Computed values

r2SCAN gives ZrB (Pnma) an average interband contribution to Im(ε) in the 800–2500 nm range of 15.